| Compound | Space group | System | Method | Remark | Defect formation enthalpy ΔH_f [eV] |
|---|---|---|---|---|---|
| Pd15AuIn4 | P4/mmm | neutral vacant Pd site (Va_Pd) (site 5 of 6), 40-site supercell, all Δμ = 0 relative to the elemental phases | r²SCAN+SOC | doubtful: it includes the strain energy of another functional's geometry | 1.03 |
| Y5CS5 | P-1 | neutral Y vacancy (site 2 of 3), 33-atom cell, from the pure elements | r²SCAN+SOC | doubtful: it includes the strain energy of another functional's geometry | 3.89 |
| BaGa3Si | I4mm | neutral vacant Si site (Va_Si), 45-site supercell, all Δμ = 0 relative to the elemental phases | hybrid DFT (HSE06) | doubtful: it includes the strain energy of another functional's geometry | 1.21 |
| Hf3Ti2Sb3 | P63/mcm | neutral Sb-on-Ti antisite, 32-atom cell, from the pure elements | DFT (r2SCAN) | - | 3.61 |
| FeBiO4 | Cmmm | neutral O vacancy (4-fold site), 24-atom cell, from the pure elements | DFT (r2SCAN) | doubtful: a label or description may not fit the structure that was computed | 1.11 |
| monoclinic KLuW | - | neutral vacant O site (Va_O) (site 2 of 4), 24-site supercell, all Δμ = 0 relative to the elemental phases | r²SCAN+D3(BJ)-ATM | - | 6.02 |
| Sc2AgGa2 | P4/mbm | neutral vacant Sc site (Va_Sc), 30-site supercell, all Δμ = 0 relative to the elemental phases | DFT (r2SCAN) | - | 3.13 |
| Hf4Zr3N7 | C2/m | neutral Zr-on-Hf antisite (Zr_Hf) (site 2 of 2), 42-site supercell, all Δμ = 0 relative to the elemental phases | r²SCAN+SOC | doubtful: it includes the strain energy of another functional's geometry | -0.09 |
| Sc2IrNi3 | R-3m | neutral Sc vacancy, 24-atom cell, from the pure elements | r²SCAN+rVV10 | - | 2.66 |
| SrHfCu4Al2 | P-6m2 | neutral Hf-on-Cu antisite (Hf_Cu) (11-fold site), 32-site supercell, all Δμ = 0 relative to the elemental phases | SevenNet-l3i5 (machine-learned potential) | - | 1.46 |
| Ba2MgPd4Sb3 | P-4m2 | neutral Pd-on-Sb antisite (4-fold site), 30-atom cell, from the pure elements | hybrid DFT (HSE06) | doubtful: it includes the strain energy of another functional's geometry | 2.06 |
| In2Al4PSb5 | P1 | neutral Al vacancy (site 4 of 4), 24-atom cell, from the pure elements | hybrid DFT (HSE06) | doubtful: it includes the strain energy of another functional's geometry | 3.48 |
| Ca2PtAu | Amm2 | neutral Pt-on-Au antisite (Pt_Au), 24-site supercell, all Δμ = 0 relative to the elemental phases | hybrid DFT (HSE06) | doubtful: it includes the strain energy of another functional's geometry | -0.41 |
| Cd4HgZnS6 | P3m1 | neutral Li interstitial, 36-atom cell, from the pure elements | DFT (PBEsol) | - | -0.54 |
| Ti2WMoTe8 | P-6m2 | neutral vacant Te site (Va_Te) (site 1 of 4), 48-site supercell, all Δμ = 0 relative to the elemental phases | DFT (r2SCAN) | doubtful: it includes the strain energy of another functional's geometry | 0.97 |
| TiPd5Sb | P4/mmm | neutral Pd vacancy (10-fold site), 28-atom cell, from the pure elements | hybrid DFT (HSE06) | doubtful: it includes the strain energy of another functional's geometry | 1.79 |
| Mg5LaAg4 | P4/mmm | neutral vacant Ag site (Va_Ag) (site 2 of 2), 40-site supercell, all Δμ = 0 relative to the elemental phases | TM | doubtful: it includes the strain energy of another functional's geometry | 0.96 |
| NiZnAs | F-43m | neutral Ni-on-As antisite, 24-atom cell, from the pure elements | LAK | doubtful: it includes the strain energy of another functional's geometry | 1.56 |
| Sc4IrZn3 | P4/mmm | neutral Ir vacancy, 32-atom cell, from the pure elements | MS-B86bl | doubtful: it includes the strain energy of another functional's geometry | 2.72 |
| Ca2PtPd3Ga4 | P-4m2 | neutral Ga-on-Pd antisite (Ga_Pd) (4-fold site), 30-site supercell, all Δμ = 0 relative to the elemental phases | PET-MAD-S 1.6 (machine-learned potential) | doubtful: it relaxed to a cell whose proportions differ from the given one's by over 8% | 0.91 |
| Nb3Pd2 | I4/mmm | neutral O in an interstitial position (O_i), in the palladium-rich limit, using a cell of 25 atoms | DFT (r2SCAN) | - | -3.33 |
| SrY3Zn4 | P4/mmm | neutral H in an interstitial position (H_i), 32-site supercell, all Δμ = 0 relative to the elemental phases | DFT-LDA | doubtful: it includes the strain energy of another functional's geometry | -0.74 |
| Hf5Bi4 | I4/m | neutral Hf vacancy (13-fold site), 27-atom cell, Bi-rich | hybrid DFT (HSE06) | doubtful: it includes the strain energy of another functional's geometry | 1.09 |
| ZrRuSi | Cc | neutral vacant Si site (Va_Si) (next to 3 Ru and 6 Zr), 36-site supercell, all Δμ = 0 relative to the elemental phases | DFT (r2SCAN) | - | 3.89 |
| Cs2NbClI5 | I4mm | neutral vacant I site (Va_I) (site 2 of 2), 36-site supercell, all Δμ = 0 relative to the elemental phases | MACE-MPA-0 (machine-learned potential) | - | 1.17 |
| Cd3Zn3S4Se2 | P-4m2 | neutral vacant Se site (Va_Se), 24-site supercell, all Δμ = 0 relative to the elemental phases | DFT (PBEsol) | - | 2.70 |
| Ta5Nb3C4 | Cm | neutral vacant Ta site (Va_Ta) (site 2 of 5), 36-site supercell, all Δμ = 0 relative to the elemental phases | MS-PBEl | doubtful: it includes the strain energy of another functional's geometry | 5.23 |
| Fe7Pt3Ni2 | P2/m | neutral O interstitial, 24-atom cell, from the pure elements | hybrid DFT (HSE06) | doubtful: it includes the strain energy of another functional's geometry | -1.27 |
| Zr3Ta2Ti3Si8 | Pm | neutral vacant Ti site (Va_Ti) (site 3 of 3), 32-site supercell, all Δμ = 0 relative to the elemental phases | MACE-MPA-0 (machine-learned potential) | - | 2.96 |
| BaScP2O8 | P-3m1 | neutral vacant P site (Va_P), 36-site supercell, all Δμ = 0 relative to the elemental phases | hybrid DFT (HSE06) | doubtful: it includes the strain energy of another functional's geometry | 13.67 |
| MgCdZn4S6 | P3m1 | neutral vacant Zn site (Va_Zn) (site 2 of 4), 36-site supercell, all Δμ = 0 relative to the elemental phases | DFT (r2SCAN) | - | 4.71 |
| MgY2Ga2 | P4/mbm | neutral Y-on-Ga antisite (Y_Ga), 30-site supercell, all Δμ = 0 relative to the elemental phases | DFT (PBEsol) | - | 2.36 |